Simulation summary

compound	symmetry	theory	remark	result
CdZnSc4O8	F-43m	PBEsol	-	elastic modulus C44 79.93 GPa; VRH Poisson's ratio 0.318; v_L (polycrystal) 7.201 km s⁻¹; transverse wave speed c_T in a polycrystalline solid 3.717 km s⁻¹; Debye temperature (elastic) 536.9 K
cubic RhNbSi	F-43m	PBEsol	-	elastic modulus C44 99.98 GPa; VRH Poisson's ratio 0.323; v_L (polycrystal) 6.468 km s⁻¹; transverse wave speed c_T in a polycrystalline solid 3.308 km s⁻¹; Debye temperature (elastic) 432.3 K
tetragonal SnScY	P4/nmm	MACE-MPA-0 (machine-learned potential)	-	elastic modulus C44 34.13 GPa; VRH Poisson's ratio 0.242; v_L (polycrystal) 4.545 km s⁻¹; transverse wave speed c_T in a polycrystalline solid 2.651 km s⁻¹; Debye temperature (elastic) 292.4 K
rhombohedral ordered Cs1.5Na1.5As	R-3m	PBEsol	-	elastic modulus C44 6.04 GPa; VRH Poisson's ratio 0.334; v_L (polycrystal) 2.331 km s⁻¹; transverse wave speed c_T in a polycrystalline solid 1.164 km s⁻¹; Debye temperature (elastic) 114.6 K
tetragonal PtMoZrHf	P4mm	SevenNet-0 (machine-learned potential)	-	elastic modulus C44 20.23 GPa; VRH Poisson's ratio 0.450; v_L (polycrystal) 4.012 km s⁻¹; transverse wave speed c_T in a polycrystalline solid 1.212 km s⁻¹; Debye temperature (elastic) 154.8 K
rhombohedral ordered In0.6Al0.4As0.6Sb0.4	R3m	PET-OMat-S+D3(BJ) (machine-learned potential)	-	elastic modulus C44 21.98 GPa; VRH Poisson's ratio 0.298; empirically estimated Vickers hardness 3.760 GPa; v_L (polycrystal) 4.156 km s⁻¹; transverse wave speed c_T in a polycrystalline solid 2.228 km s⁻¹; Debye temperature (elastic) 242.0 K
Ge7Si3	R3m	Tersoff (force field)	-	elastic modulus C44 51.13 GPa; VRH Poisson's ratio 0.218; empirically estimated Vickers hardness 8.580 GPa; v_L (polycrystal) 5.910 km s⁻¹; transverse wave speed c_T in a polycrystalline solid 3.548 km s⁻¹; Debye temperature (elastic) 418.3 K
tetragonal AlW4Ge	I422	PET-OMAD-S (machine-learned potential)	-	elastic modulus C44 135.8 GPa; VRH Poisson's ratio 0.307; v_L (polycrystal) 5.083 km s⁻¹; transverse wave speed c_T in a polycrystalline solid 2.684 km s⁻¹; Debye temperature (elastic) 362.1 K
cubic RhMnTiGe	F-43m	HSE06	-	elastic modulus C44 141.7 GPa; VRH Poisson's ratio 0.252; v_L (polycrystal) 6.771 km s⁻¹; transverse wave speed c_T in a polycrystalline solid 3.901 km s⁻¹; Debye temperature (elastic) 548.1 K
RhPdAs	F-43m	PBEsol	-	elastic modulus C44 52.48 GPa; unscreened plasma energy averaged over polarisation directions 4.988 eV; orientationally averaged ρλ figure of merit 12.13 10⁻¹⁶ Ω m²; VRH Poisson's ratio 0.434
trigonal CuCo2Ti3	P-3m1	PET-OMat-S (machine-learned potential)	-	elastic modulus C44 36.77 GPa; VRH Poisson's ratio 0.380; v_L (polycrystal) 5.519 km s⁻¹; transverse wave speed c_T in a polycrystalline solid 2.426 km s⁻¹; Debye temperature (elastic) 342.0 K
TaHfW4Mo2	P-4m2	PET-MAD-S 1.6 (machine-learned potential)	-	elastic modulus C44 96.05 GPa; VRH Poisson's ratio 0.294; v_L (polycrystal) 4.487 km s⁻¹; transverse wave speed c_T in a polycrystalline solid 2.424 km s⁻¹; Debye temperature (elastic) 315.8 K
trigonal Au2MgBaSi2	P-3m1	MACE-MPA-0 (machine-learned potential)	-	elastic modulus C44 30.94 GPa; VRH Poisson's ratio 0.291; v_L (polycrystal) 3.778 km s⁻¹; transverse wave speed c_T in a polycrystalline solid 2.051 km s⁻¹; Debye temperature (elastic) 243.6 K
rhombohedral In4GaAsBi4	R3m	PET-OMat-S (machine-learned potential)	-	elastic modulus C44 12.53 GPa; VRH Poisson's ratio 0.313; v_L (polycrystal) 2.837 km s⁻¹; transverse wave speed c_T in a polycrystalline solid 1.481 km s⁻¹; Debye temperature (elastic) 148.2 K
Mg4ZnGa	P4/mmm	SevenNet-0 (machine-learned potential)	-	elastic modulus C44 13.50 GPa; VRH Poisson's ratio 0.408; v_L (polycrystal) 4.085 km s⁻¹; transverse wave speed c_T in a polycrystalline solid 1.607 km s⁻¹; Debye temperature (elastic) 199.3 K
trigonal MgCd5S4Te2	P3m1	PBEsol	-	elastic modulus C44 12.97 GPa; VRH Poisson's ratio 0.367; v_L (polycrystal) 3.798 km s⁻¹; transverse wave speed c_T in a polycrystalline solid 1.740 km s⁻¹; Debye temperature (elastic) 194.0 K
hexagonal InHf2N	P6_3/mmc	PET-MAD-S 1.6 (machine-learned potential)	-	elastic modulus C44 83.97 GPa; VRH Poisson's ratio 0.219; v_L (polycrystal) 4.505 km s⁻¹; transverse wave speed c_T in a polycrystalline solid 2.703 km s⁻¹; Debye temperature (elastic) 347.1 K
tetragonal AgMoHf2	P4/mmm	PET-MAD-S 1.6 (machine-learned potential)	-	elastic modulus C44 60.65 GPa; VRH Poisson's ratio 0.311; v_L (polycrystal) 3.994 km s⁻¹; transverse wave speed c_T in a polycrystalline solid 2.091 km s⁻¹; Debye temperature (elastic) 260.9 K
ZrAuAl	F-43m	LDA	-	elastic modulus C44 68.81 GPa; VRH Poisson's ratio 0.307; v_L (polycrystal) 4.985 km s⁻¹; transverse wave speed c_T in a polycrystalline solid 2.633 km s⁻¹; Debye temperature (elastic) 323.3 K
BaCuAs	P-6m2	PET-OMAD-S (machine-learned potential)	-	elastic modulus C44 25.64 GPa; VRH Poisson's ratio 0.262; v_L (polycrystal) 3.911 km s⁻¹; transverse wave speed c_T in a polycrystalline solid 2.222 km s⁻¹; Debye temperature (elastic) 253.8 K
trigonal Mo5Ta4	P-3m1	MACE-MPA-0 (machine-learned potential)	-	elastic modulus C44 131.4 GPa; VRH Poisson's ratio 0.345; v_L (polycrystal) 5.611 km s⁻¹; transverse wave speed c_T in a polycrystalline solid 2.732 km s⁻¹; Debye temperature (elastic) 357.8 K
rhombohedral ordered TiNiGe0.5Si0.5	R3m	SevenNet-l3i5 (machine-learned potential)	-	elastic modulus C44 53.31 GPa; VRH Poisson's ratio 0.361; v_L (polycrystal) 6.444 km s⁻¹; transverse wave speed c_T in a polycrystalline solid 3.004 km s⁻¹; Debye temperature (elastic) 412.3 K
Mg4ZnO5	R-3m	PET-MAD-S 1.6 (machine-learned potential)	-	elastic modulus C44 99.65 GPa; VRH Poisson's ratio 0.215; v_L (polycrystal) 8.585 km s⁻¹; transverse wave speed c_T in a polycrystalline solid 5.172 km s⁻¹; Debye temperature (elastic) 807.3 K
cubic InRh2Mg	Fm-3m	r2SCAN	-	elastic modulus C44 95.10 GPa; VRH Poisson's ratio 0.282; v_L (polycrystal) 5.330 km s⁻¹; transverse wave speed c_T in a polycrystalline solid 2.935 km s⁻¹; Debye temperature (elastic) 389.6 K
TaAuCuZn	F-43m	PBEsol	-	elastic modulus C44 65.70 GPa; unscreened plasma energy averaged over polarisation directions 4.658 eV; orientationally averaged ρλ figure of merit 12.48 10⁻¹⁶ Ω m²; VRH Poisson's ratio 0.442
tetragonal ordered Ga0.2Al0.8Sb	I-4	PET-MAD-S 1.6 (machine-learned potential)	-	elastic modulus C44 35.09 GPa; VRH Poisson's ratio 0.278; empirically estimated Vickers hardness 3.980 GPa; v_L (polycrystal) 4.394 km s⁻¹; transverse wave speed c_T in a polycrystalline solid 2.437 km s⁻¹; Debye temperature (elastic) 261.8 K
L12 Ir3Ti	-	r2SCAN	-	elastic modulus C44 246.4 GPa; VRH Poisson's ratio 0.257; v_L (polycrystal) 5.612 km s⁻¹; transverse wave speed c_T in a polycrystalline solid 3.211 km s⁻¹; Debye temperature (elastic) 437.1 K
tetragonal AgScTe2	P-42_1m	PET-OMAD-S (machine-learned potential)	-	elastic modulus C44 35.05 GPa; VRH Poisson's ratio 0.282; v_L (polycrystal) 3.589 km s⁻¹; transverse wave speed c_T in a polycrystalline solid 1.979 km s⁻¹; Debye temperature (elastic) 223.4 K
tetragonal BiAg3S4	I-42m	SevenNet-0 (machine-learned potential)	doubtful: it relaxed to a cell whose proportions differ from the given one's by over 8%	elastic modulus C44 8.52 GPa; VRH Poisson's ratio 0.452; v_L (polycrystal) 3.285 km s⁻¹; transverse wave speed c_T in a polycrystalline solid 0.969 km s⁻¹; Debye temperature (elastic) 112.0 K
tetragonal InPdMg5	P4/mmm	PET-MAD-S 1.6 (machine-learned potential)	-	elastic modulus C44 32.09 GPa; VRH Poisson's ratio 0.275; v_L (polycrystal) 4.694 km s⁻¹; transverse wave speed c_T in a polycrystalline solid 2.614 km s⁻¹; Debye temperature (elastic) 313.7 K
trigonal ordered Rb0.5Na0.5AgSe	P-3m1	PBEsol	-	elastic modulus C44 14.16 GPa; VRH Poisson's ratio 0.295; v_L (polycrystal) 3.197 km s⁻¹; transverse wave speed c_T in a polycrystalline solid 1.723 km s⁻¹; Debye temperature (elastic) 196.0 K
rhombohedral AgSr2NaCl6	R3	PET-OMAD-S (machine-learned potential)	-	elastic modulus C44 8.78 GPa; VRH Poisson's ratio 0.391; v_L (polycrystal) 3.381 km s⁻¹; transverse wave speed c_T in a polycrystalline solid 1.432 km s⁻¹; Debye temperature (elastic) 159.9 K